First-principles data

We ran RPBE//r2SCAN+rVV10 on an inhibitor layer of pyrrole (bound by pyrrole → C4H4N* + ½ H2) on clean TiN(100) (supercell area of 1.78 nm²) (remark: r2SCAN+rVV10 missed its lab check on layers' densities and losses) and found that its differential reaction energy per molecule between coverages of 0 and 0.6 nm⁻² is -0.07 eV, its differential reaction energy per molecule between coverages of 0.6 and 1.1 nm⁻² is -0.08 eV, its differential reaction energy per molecule between coverages of 1.1 and 1.7 nm⁻² is -0.01 eV, its differential reaction energy per molecule between coverages of 1.7 and 2.2 nm⁻² is 0.04 eV, its differential reaction energy per molecule between coverages of 2.2 and 3.4 nm⁻² is 0.16 eV and its differential reaction energy per molecule between coverages of 3.4 and 3.9 nm⁻² is 0.60 eV.
When an ordered monolayer of the carboxylic acid C13H26O2 (R-COOH → RCOO* + ½ H2, R = dodecyl) on bare Cu(100) is calculated with rev-vdW-DF2 (remark: not checked against measurements; a small difference, which magnifies errors), the incremental reaction energy per added molecule (3.94 → 4.51 nm⁻², negative if exothermic) is -1.9 eV and the incremental reaction energy per added molecule (4.51 → 5.26 nm⁻², negative if exothermic) is -1.8 eV.
When an inhibitor layer of isopropanol (bound by iPrOH → C3H7O* + ½ H2) on bare Mo(110) (1.54 nm² cell) is calculated with RPBE//r2SCAN+rVV10 (remark: r2SCAN+rVV10 missed its lab check on layers' densities and losses), the differential reaction energy per molecule between coverages of 0 and 0.7 nm⁻² is -0.90 eV, the differential reaction energy per molecule between coverages of 0.7 and 1.3 nm⁻² is -0.88 eV, the differential reaction energy per molecule between coverages of 1.3 and 2 nm⁻² is -0.82 eV, the differential reaction energy per molecule between coverages of 2 and 2.6 nm⁻² is -0.67 eV and the differential reaction energy per molecule between coverages of 2.6 and 3.3 nm⁻² is -0.02 eV.
When an ordered monolayer of the phosphonic acid C6H7O3P (R-PO(OH)2 → RPO3H* + ½ H2, R = phenyl) on clean W(110) is calculated with rev-vdW-DF2 (remark: not checked against measurements; a small difference, which magnifies errors), the incremental reaction energy per added molecule (3.54 → 4.04 nm⁻², negative if exothermic) is -3.3 eV and the incremental reaction energy per added molecule (4.04 → 4.72 nm⁻², negative if exothermic) is -4.2 eV.
We ran BEEF-vdW on rev-vdW-DF2 geometries on an ordered monolayer of the thiol C11H24S (R-SH → RS* + H*, R = undecyl, H* on a surface anion) on bare monoclinic WO3(001) (remark: not checked against measurements; a small difference, which magnifies errors; at one density or more, protons moved, so the layer isn't quite the equation's product) and found that its incremental reaction energy per added molecule (1.84 → 3.69 nm⁻², negative if exothermic) is -1.3 eV.
We ran r2SCAN+rVV10 on rev-vdW-DF2 geometries on an ordered monolayer of the silanetriol C4H12O3Si (O-H* + R-Si(OH)3 → O-Si(OH)2R* + H2O, R = butyl) on α-SiO2(0001) (quartz) bearing 9.7 geminal Si-OH groups per nm² (remark: not checked against measurements; the silanes aren't cross-linked; a small difference, which magnifies errors; at one density or more, includes a rearrangement of the surface) and found that its incremental reaction energy per added molecule (3.25 → 4.87 nm⁻², negative if exothermic) is -1.0 eV.
When an ordered monolayer of the thiol C18H38S (R-SH → RS* + ½ H2, R = octadecyl) on clean Ag(111) is calculated with rev-vdW-DF2 (remark: not checked against measurements; without the metal adatoms that real thiolates bind; a small difference, which magnifies errors), the incremental reaction energy per added molecule (3.97 → 4.63 nm⁻², negative if exothermic) is -2.2 eV and the incremental reaction energy per added molecule (4.63 → 5.56 nm⁻², negative if exothermic) is -2.2 eV.
We ran r2SCAN+rVV10 on rev-vdW-DF2 geometries on an ordered monolayer of the phosphonic acid C11H26NO3P (R-PO(OH)2 → RPO3H* + ½ H2, R = 11-aminoundecyl) on clean Ru(0001) (remark: not checked against measurements; a small difference, which magnifies errors) and found that its incremental reaction energy per added molecule (3.17 → 3.97 nm⁻², negative if exothermic) is -3.8 eV and its incremental reaction energy per added molecule (3.97 → 4.54 nm⁻², negative if exothermic) is -4.2 eV.
We ran optB88-vdW on rev-vdW-DF2 geometries on an ordered monolayer of the alcohol C10H5F17O (R-OH → RO* + H*, R = 1H,1H,2H,2H-perfluorodecyl, H* on a surface anion) on adsorbate-free α-Al2O3(0001) (remark: not checked against measurements; a small difference, which magnifies errors) and found that its incremental reaction energy per added molecule (2.56 → 3.41 nm⁻², negative if exothermic) is -2.7 eV.
We ran r2SCAN+rVV10 on an inhibitor layer of butanal (bound by butanal → C4H8O*) on amorphous MoO3 with 4.1 OH per nm² (a model of molybdenum's native oxide) (1.46 nm² cell) (remark: this method missed its lab check on layers' densities and losses; one patch of a glass that a learned potential made; some protons have moved; this layer may not form) and found that its differential reaction energy per molecule between coverages of 4.1 and 4.8 nm⁻² is -0.61 eV and its differential reaction energy per molecule between coverages of 4.8 and 5.5 nm⁻² is 0.23 eV.
When an ordered monolayer of the sulfonic acid C18H38O3S (R-SO3H → RSO3* + H*, R = octadecyl, H* on a surface anion) on bare monoclinic HfO2(-111) is calculated with rev-vdW-DF2 (remark: not checked against measurements; a small difference, which magnifies errors), the incremental reaction energy per added molecule (2.29 → 4.58 nm⁻², negative if exothermic) is -2.8 eV.
When an inhibitor layer of aniline (bound by aniline + OH* → C6H6N* + H2O) on a-Ta2O5 (4.7 OH/nm²) (supercell area of 1.27 nm²) is calculated with HSE06-D3(BJ)//r2SCAN+rVV10 (remark: r2SCAN+rVV10 missed its lab check on layers' densities and losses; one patch of a glass that a learned potential made; the full layer is unfavourable at 200 °C and 100 Pa; the slab has a lower form), the differential reaction energy per molecule between coverages of 3.1 and 3.9 nm⁻² is 0.19 eV.
When an ordered monolayer of the thiol C12H23F3S (R-SH → RS* + ½ H2, R = 12,12,12-trifluorododecyl) on clean Co(0001) is calculated with r2SCAN+rVV10 on rev-vdW-DF2 geometries (remark: not checked against measurements; a small difference, which magnifies errors), the incremental reaction energy per added molecule (3.17 → 3.81 nm⁻², negative if exothermic) is -1.7 eV and the incremental reaction energy per added molecule (3.81 → 4.76 nm⁻², negative if exothermic) is -3.0 eV.
We ran r2SCAN+rVV10 on rev-vdW-DF2 geometries on an ordered monolayer of the alcohol C12H26O (R-OH → RO* + H*, R = dodecyl, H* on a surface anion) on clean Cu2O(111) surface (remark: not checked against measurements; a non-stoichiometric surface may be more stable; a small difference, which magnifies errors; at one density or more, not every molecule is bonded to the surface; at one density or more, protons moved, so the layer isn't quite the equation's product; at one density or more, includes a rearrangement of the surface) and found that its incremental reaction energy per added molecule (3.23 → 4.84 nm⁻², negative if exothermic) is -1.9 eV.
We ran r2SCAN+rVV10 on rev-vdW-DF2 geometries on an ordered monolayer of the phosphonic acid C8H19O3P (R-PO(OH)2 → RPO3* + H2, R = octyl) on clean Au(111) (remark: not checked against measurements; without the herringbone reconstruction; a small difference, which magnifies errors) and found that its incremental reaction energy per added molecule (3.43 → 3.92 nm⁻², negative if exothermic) is 0.4 eV and its incremental reaction energy per added molecule (3.92 → 4.58 nm⁻², negative if exothermic) is 0.9 eV.
We ran rev-vdW-DF2//r2SCAN+rVV10 on an inhibitor layer of (dimethylamino)trimethylsilane (bound by SiMe3(NMe2) + H* → SiC3H9* + C2H7N) on OH/H-terminated Si(100)-(2×1) (one of each per dimer, all OH on the same side of the dimer row) (supercell area of 1.18 nm²) (remark: r2SCAN+rVV10 missed its lab check on layers' densities and losses) and found that its differential reaction energy per molecule between coverages of 0 and 0.8 nm⁻² is -0.91 eV, its differential reaction energy per molecule between coverages of 0.8 and 1.7 nm⁻² is -0.97 eV, its differential reaction energy per molecule between coverages of 1.7 and 2.5 nm⁻² is -0.66 eV and its differential reaction energy per molecule between coverages of 2.5 and 3.4 nm⁻² is -0.71 eV.
When an inhibitor layer of 3-hexyne (bound by hexyne + H* → C6H11*) on wurtzite CoO(0001) with 5.7 bridging OH per nm² (a model of native cobalt oxide) (supercell area of 1.40 nm²) is calculated with optB88-vdW//r2SCAN+rVV10 (remark: r2SCAN+rVV10 missed its lab check on layers' densities and losses; this layer may not form; this method nearly closes the oxide's gap), the differential reaction energy per molecule between coverages of 0 and 0.7 nm⁻² is -2.04 eV, the differential reaction energy per molecule between coverages of 0.7 and 1.4 nm⁻² is -2.17 eV, the differential reaction energy per molecule between coverages of 1.4 and 2.1 nm⁻² is -2.06 eV, the differential reaction energy per molecule between coverages of 2.1 and 2.8 nm⁻² is -1.78 eV and the differential reaction energy per molecule between coverages of 2.8 and 3.6 nm⁻² is -1.14 eV.
When an inhibitor layer of (dimethylamino)trimethylsilane (bound by SiMe3(NMe2) + H* → SiC3H9* + C2H7N) on disordered RuO2 layer on Ru(0001), with 3.8 OH per nm² (a model of ruthenium's native oxide) (1.57 nm² cell) is calculated with optB88-vdW//r2SCAN+rVV10 (remark: r2SCAN+rVV10 missed its lab check on layers' densities and losses; its electronic state is in doubt; one patch of a glass that a learned potential made), the differential reaction energy per molecule between coverages of 0 and 0.6 nm⁻² is -1.10 eV, the differential reaction energy per molecule between coverages of 0.6 and 1.3 nm⁻² is -1.16 eV, the differential reaction energy per molecule between coverages of 1.3 and 1.9 nm⁻² is -1.05 eV, the differential reaction energy per molecule between coverages of 1.9 and 2.5 nm⁻² is -0.64 eV and the differential reaction energy per molecule between coverages of 2.5 and 3.2 nm⁻² is 0.81 eV.
When an ordered monolayer of the amine C10H6F17N (R-NH2 → RNH2*, R = 1H,1H,2H,2H-perfluorodecyl) on pristine anatase TiO2(101) is calculated with optB88-vdW on rev-vdW-DF2 geometries (remark: not checked against measurements; a small difference, which magnifies errors), the incremental reaction energy per added molecule (2.07 → 2.58 nm⁻², negative if exothermic) is -2.5 eV and the incremental reaction energy per added molecule (2.58 → 3.45 nm⁻², negative if exothermic) is -2.2 eV.
When an ordered monolayer of the thiol C12H26S (R-SH → RS* + ½ H2, R = dodecyl) on clean Ir(111) is calculated with r2SCAN+rVV10 on rev-vdW-DF2 geometries (remark: not checked against measurements; a thicker slab probably binds a little more strongly; a small difference, which magnifies errors), the incremental reaction energy per added molecule (3.93 → 4.49 nm⁻², negative if exothermic) is -2.6 eV and the incremental reaction energy per added molecule (4.49 → 5.24 nm⁻², negative if exothermic) is -1.2 eV.